Calculated properties

* yttrium interstitial in amorphous Si₃N₄, midgap Fermi level: r2SCAN+rVV10 on r2SCAN geometries (remark: not checked against measurements; a learned potential made the glass; the guest binds to a flaw of the glass in some cells) stable charge state q 1 e